{"formula": "Ag2 Pd3 Pt1", "sg": "#11", "xc": "r2SCAN", "number of electrons in occupied 4d states per Pd atom": 9.3, "Pd 4d-band center vs. E_F (occupied states) [eV]": -2.25, "number of electrons in occupied 5d states per Pt atom": 9.1, "Pt 5d-band center vs. E_F (occupied states) [eV]": -2.58, "number of electrons in occupied 4d states per Ag atom": 9.8, "Ag 4d-band center vs. E_F (occupied states) [eV]": -4.26}
{"formula": "B3 C1 V3", "sg": "#63", "xc": "r2SCAN", "formation enthalpy [eV per atom]": -0.77}
{"formula": "O13 Sr2 Ti6", "sg": "#12", "xc": "r2SCAN+U shifted to the HSE06 gap", "principal refractive index at 589 nm (33° from a)": 1.41, "refractive index at 589 nm at 24° to the c axis": 2.24, "index of refraction along b at a wavelength of 589 nm": 2.34}
{"formula": "B2 NiGa", "xc": "r2SCAN", "volume-normalised absorption cross-section of a small spherical particle in water over 400–700 nm [μm²/μm³]": 22, "volume-normalised absorption cross-section of a small spherical particle in water over 700–1350 nm [μm²/μm³]": 10}
{"formula": "Ga3O3(AsO4)", "sg": "R3m", "xc": "r2SCAN", "bandgap pressure coefficient α_P [meV/GPa]": 51.6, "calculated band gap volume deformation potential [eV]": -8.23, "calculated direct-gap volume deformation potential a_V [eV]": -7.59, "K [GPa]": 160}
{"formula": "Al1 As2 K2 Rb1", "sg": "#72", "xc": "r2SCAN+rVV10", "calculated band gap [eV]": 0.76}
{"formula": "Pd4 Pt4 Zn1", "sg": "#139", "xc": "r2SCAN", "volume-normalised absorption cross-section of a small spherical particle in water over 400–700 nm [μm²/μm³]": 15, "volume-normalised absorption cross-section of a small spherical particle in water over 700–1350 nm [μm²/μm³]": 2.9}
{"formula": "As3 In1 Ni4 Sr2", "sg": "#115", "xc": "r2SCAN", "average Bader charge of Sr [e]": 1.36, "average Bader charge of Ni [e]": -0.18, "average Bader charge of In [e]": 0.23, "average Bader charge of As [e]": -0.74}